Computed values

Titanium replacing silicon (TiSi) in 3C-silicon carbide (zero net charge) was studied in r2SCAN + T-matrix and Boltzmann transport (remark: this method missed its lab check; may not be converged in the phonon mesh), where its lattice thermal conductivity at 300 K (1e17 defects/cm³) equals 504 W/(m K), its lattice thermal conductivity at 300 K (1e18 defects/cm³) equals 495 W/(m K), its lattice thermal conductivity at 300 K (1e19 defects/cm³) equals 436 W/(m K), its lattice thermal conductivity at 300 K (1e20 defects/cm³) equals 282 W/(m K) and its lattice thermal conductivity at 300 K (1e21 defects/cm³) equals 134 W/(m K).

Within r2SCAN meta-GGA, lead replacing zirconium (PbZr) in monoclinic zirconium dioxide (net charge 0 e) (remark: such values missed their lab check, which had only other elements) is found to have an initial-state Zr 3d binding-energy shift from the perfect crystal (one atom 3.4 Å from the defect's centre) of -0.05 eV, an initial-state Zr 3d binding-energy shift from the perfect crystal (one atom 3.5 Å from the defect's centre, the lower in value of 2 sorts there) of -0.08 eV, an initial-state Zr 3d binding-energy shift from the perfect crystal (mean over 4 atoms 3.5 Å from the defect's centre, the higher in value of 2 sorts there) of -0.01 eV and an initial-state Zr 3d binding-energy shift from the perfect crystal (one atom 3.6 Å from the defect's centre) of -0.05 eV.

Within r2SCAN+rVV10, polar orthorhombic Pca2₁ HfO$_2$ with an O vacancy at the 180° domain wall on (010) (q = +2, O site (CN 3), defect at frac. coords. (0.25, 0.75, 0.25) of the nonpolar parent, Pbca-type DW with tetragonal mode flipped and polar layers in register, DW area 106 Å²/defect) (remark: not checked against measurements; uncorrected for its images' field, which can attract the wall) is found to have a binding energy to the wall (positive if they attract) of -0.002 eV and a size of its energy difference between the two domains of 0.000 eV.

Within r2SCAN meta-GGA, an O atom (bonded to 3 In; 3.32 Å from the defect) at an O vacancy holding two H (charge 0; as two H on metals; the missing O was bonded to 4 In; nearest metals In at 2.1 Å, In at 2.1 Å, In at 2.3 Å, In at 2.5 Å and In at 3.5 Å) in amorphous In-Zn oxide (In:Zn = 1:1) (remark: such values missed their lab check; a learned potential made the glass; includes a lasting rearrangement of the glass) is found to have a quadrupole coupling C_Q of ¹⁷O of 5.11 MHz and a field-gradient asymmetry η of 0.12.

Within DFT-LDA, a 5-layer stack of WS2 in AbA BcB CbC BcB CaC stacking (sites labeled bottom to top, uppercase for anions and lowercase for cations) (remark: not checked against measurements) is found to have a spacing between the facing atomic planes of layers 1 and 2 (from the bottom) of 2.941 Å, a spacing between the facing atomic planes of layers 2 and 3 (from the bottom) of 2.948 Å, a spacing between the facing atomic planes of layers 3 and 4 (from the bottom) of 2.949 Å and a spacing between the facing atomic planes of layers 4 and 5 (from the bottom) of 2.943 Å.

Carbon replacing aluminum (CAl) in purple gold (space group No. 225) was studied in RPBE + defect scattering theory (remark: not checked against measurements; spin-orbit coupling would change it), where its residual resistivity in the dilute limit equals 5.58 μΩ cm per at.%.

The reaction RuO3(OH)* + H2 → RuHO2(OH)2* on TiN(111), with a full layer of O in the places of the next N, and H on one O in three, carrying the product of O-H* + RuO4 → O* and (RuO4·H)* (0.93 nm² surface unit cell) was studied in r2SCAN+rVV10 (remark: the reference surface relaxed to a lower form), where its Bader charge of the reacting Ru atom at the transition state equals 1.41 e and its Bader charge of the reacting O atom at the transition state equals -1.04 e.

Within DD-r2SCAN, Co on Si's site in zinc-blende SiGe (space group F-43m) (an ordered alloy, net spin 1 μB at charge 0 and 2 μB at charge -1) (remark: may be a broken-symmetry spin state; such values missed their lab check) is found to have a vertical emission energy if radiative (electron capture at charge 0) of 0.67 eV, a vertical photoionization energy (electron release from charge -1) of 0.81 eV, a vertical emission energy if radiative (hole capture at charge -1) of 0.29 eV and a vertical photoionization energy (hole release from charge 0) of 0.42 eV.

Within PBEsol on rescaled r2SCAN geometries, a free-standing 4.05 nm thick (110) film of nickel monoaluminide (space group No. 221) (number of atomic layers N = 20) (remark: not checked against measurements) is found to have an excess energy over the bulk crystal (0 K) of 0.065 eV/atom and an excess energy per nominal surface area (0 K) of 1.81 J/m².

Within transition-state theory on r2SCAN+rVV10, HfCl4 adsorbed on a full inhibitor layer of acetic acid (bound by AcOH + OH* → C2H3O2* + H2O; 5.6 per nm²), less one molecule per cell, on Cu$_2$O(100) with 5.6 bridging OH/nm² (model of native copper oxide) (1.43 nm² surface unit cell) (remark: not checked against measurements; with estimated vibrations) is found to have a Arrhenius activation energy of molecular desorption (250 °C) of 1.90 eV, a log10 of the prefactor of molecular desorption in s⁻¹ (250 °C) of 17.4, a log10 of the rate constant of molecular desorption in s⁻¹ (150 °C) of -5.3, a log10 of the rate constant of molecular desorption in s⁻¹ (250 °C) of -0.9 and a log10 of the rate constant of molecular desorption in s⁻¹ (350 °C) of 2.0.

β-Ga2O3 (C2/m) with Tl on 4.17% of the Ga sites (1.6×10²¹ cm⁻³) (periodic array of neutral dopants, site beside 6 O, at the undoped r2SCAN lattice, site symmetry m, no spin-orbit coupling) was studied in LAK on r2SCAN geometries (remark: not checked against measurements), where its band velocity relative to the undoped band's (corrected for the array's band folding, conduction band, at the level that one electron per dopant would reach) equals 0.90, its spectral weight kept by the unfolded band (conduction band, at the level that one electron per dopant would reach) equals 71 %, its share of the band on Tl (conduction band, at the level that one electron per dopant would reach) equals 23 % and its share of the band on the replaced atom before doping (conduction band, at the level that one electron per dopant would reach) equals 2.1 %.

An In atom (bonded to 5 O at 2.04 to 2.36 Å) in amorphous In$_2$O$_3$ (a-In$_2$O$_3$) (quenched sample no. 1, free of defects) was studied in LAK on r2SCAN geometries (remark: such values missed their lab check, which had only other elements; a learned potential made the glass), where its quadrupole coupling C_Q of ¹¹⁵In equals -282 MHz.

Pca2₁ HfO$_2$ with 12.5% Ti on the cation sites ((111) film with ε$_{xx}$ = ε$_{yy}$ = -2% in the film plane, one quasirandom Hf$_{28}$Ti$_4$O$_{64}$ supercell, monodomain, index 1 for the long axis, index 3 for the polarization direction relative to fluorite) was studied in GGA-PBEsol (remark: not checked against measurements), where its elastic constant C44 equals 88 GPa, its elastic constant C55 equals 97 GPa and its elastic constant C66 equals 138 GPa.

Adsorbed atomic S on the (111) surface of copper (space group No. 225) (step adsorption of S on unreconstructed Cu(557), A steps ({100} microfacets), 12.4 Å wide terraces, 1 S per 7.6 Å of step, binding to 2 Cu in the edge row, 2 at the step bottom and 1 in the terrace) was studied in GGA-PBEsol (remark: not checked against measurements), where its energy relative to its best terrace site equals -0.50 eV.

Within RPBE//rev-vdW-DF2, CH$_3$* dissociation to CH$_2$* + H* at the (111) surface of nickel is found to have an activation barrier from the adsorbed reactant of 0.73 eV.

An O atom (neighbours In at 2.03 Å (which has 4 O), In at 2.15 Å (5 O), In at 2.36 Å (6 O); 1.37 Å from the defect) at an O vacancy (charge +2; the missing O was bonded to 3 In; nearest metals In at 2.1 Å, In at 2.3 Å, In at 2.5 Å, In at 2.9 Å and In at 3.4 Å) in amorphous 10:1:1 indium-gallium-zinc oxide (1 eV broadening, energies calibrated against the measured ZnO peak) was studied in r2SCAN with a full core hole (remark: such values missed their lab check; a learned potential made the glass), where its onset of the O K-edge absorption (where the cross-section reaches 0.25 Mb) equals 530.66 eV, its centroid of the O K-edge absorption (over 528 to 548 eV) equals 538.09 eV, its peak energy of the O K-edge absorption (1st of 3 peaks) equals 532.7 eV, its peak energy of the O K-edge absorption (2nd of 3 peaks) equals 536.3 eV and its peak energy of the O K-edge absorption (3rd of 3 peaks) equals 546.5 eV.

Carbon replacing nitrogen (CN) in β-silicon nitride (space group No. 176) (N site with 3 Si ligands, mean bond length 1.74 Å, net spin moment 1 μB when the charge is 0 and 0 μB when it is -1, metastable geometry at charge 0) was studied in HSE06 hybrid DFT (remark: such values missed their lab check), where its relaxation energy (charge 0, from the geometry of charge -1) equals 0.78 eV, its Huang Rhys factor (charge 0, from the geometry of charge -1) equals 9.2, its effective phonon energy (charge 0, along the 0/-1 configuration coordinate) equals 75 meV, its relaxation energy (charge -1, from the geometry of charge 0) equals 0.81 eV, its Huang Rhys factor (charge -1, from the geometry of charge 0) equals 9.2 and its effective phonon energy (charge -1, along the 0/-1 configuration coordinate) equals 80 meV.

Within r2SCAN+rVV10//rev-vdW-DF2, the formation of NH* and an adsorbed hydrogen atom from NH$_2$* on silicon-terminated C49-type TiSi$_2$(021) (Miller indices for a < c < b) (remark: not checked against measurements) is found to have a reaction energy (each species adsorbed separately) of 0.17 eV.

Within r2SCAN+rVV10, the reaction Si-O + H2O → Si-OH + H-O of one molecule with one Si-O bond in non-crystalline SiO$_2$ (in the product state after cleavage of one typical Si–O bond (length 1.63 Å, Si–O–Si angle 142°, Si center bound to 4 O, departing O to 2 Si)) (remark: a learned potential made the glass) is found to have a distance from the attacked Si to the leaving O of 2.79 Å, a distance from the attacked Si to the molecule's O of 1.63 Å, a distance from the molecule's O to the transferred H of 3.40 Å and a distance from the leaving O to the transferred H of 0.97 Å.

tetragonal yttrium dicarbide (space group No. 139) was studied in r2SCAN meta-GGA (remark: not checked against measurements), where its Fermi surface area summed over both spins equals 28.7 Å⁻², its mean Fermi velocity equals 10.6 ×10⁵ m/s and its density of states at the Fermi level equals 0.247 states/(eV atom).

interstitial Li in amorphous InGaZnO$_4$ (q = +1, midgap Fermi level, mean over the most stable site in each supercell) was studied in r2SCAN+rVV10 on r2SCAN geometries (remark: not checked against measurements; a learned potential made the glass), where its solution energy (against bulk Li) equals -3.55 eV and its solution energy (against a free Li atom) equals -5.17 eV.

Within scalar-relativistic Hartree-Fock, an isolated pair of neutral Sc and Br atoms (lowest electronic state found, relative to the separate atoms) (remark: not checked against measurements) is found to have an interaction energy (2 Å apart) of -0.496 eV and an interaction energy (2.2 Å apart) of -2.522 eV.

Within B2GP-PLYP-D3(BJ)//ωB97X-D3(BJ), the gas-phase dissociative electron attachment e⁻ + VCl3(OEt) → VCl3 + OEt⁻ (remark: not checked against measurements) is found to have a thermochemical threshold energy at 0 K of 2.05 eV.

SiHCH3* → SiCH3* + H* on the Si-terminated tetragonal MoSi2(112) surface was studied in rev-vdW-DF2, where its Si-H distance in the transition state (breaking bond) equals 2.39 Å, its magnitude of the transition state's imaginary frequency (rigid slab) equals 128 cm-1, its net Bader charge on the adsorbate in the transition state equals -0.45 e and its zero-point correction to the forward barrier equals -0.05 eV.